First-principles data

Q: What does PET-OMat-S (machine-learned potential) give for TiAu4 in No. 87?
A: The cell volume per atom is 17 Å³ per atom.

Task: estimate the r²SCAN result for BaSrZn6In in P3m1.
Answer: cell volume per atom 22 Å³ per atom

Q: What does vdW-DF3-opt1 give for AsP3Te6 in No. 8?
A: The cell volume per atom is 26 Å³ per atom.

Task: estimate the SevenNet-0 (machine-learned potential) result for Mn2IrRh2PtGa2 in No. 115.
Answer: cell volume per atom 14 Å³ per atom

Task: estimate the PBEsol result for ScCoC2 in P4/nmm.
Answer: cell volume per atom 10 Å³ per atom

Q: What does r²SCAN give for Hf2ZnN in No. 63?
A: The cell volume per atom is 16 Å³ per atom.

Q: What does PBEsol give for Ba2La2SiGe3 in No. 8?
A: The cell volume per atom is 29 Å³ per atom.

Q: What does r²SCAN give for CoCu3Al6 in No. 156?
A: The cell volume per atom is 14 Å³ per atom.

Task: estimate the PET-OMat-S (machine-learned potential) result for YB2C in No. 55.
Answer: cell volume per atom 11 Å³ per atom

Q: What does EAM (force field) give for Ta3Mo4 in R-3m?
A: The cell volume per atom is 17 Å³ per atom.

Task: estimate the SevenNet-l3i5 (machine-learned potential) result for FeCo3 in P-3m1.
Answer: cell volume per atom 10 Å³ per atom

Task: estimate the r²SCAN result for GeSi2 in I41/amd.
Answer: cell volume per atom 21 Å³ per atom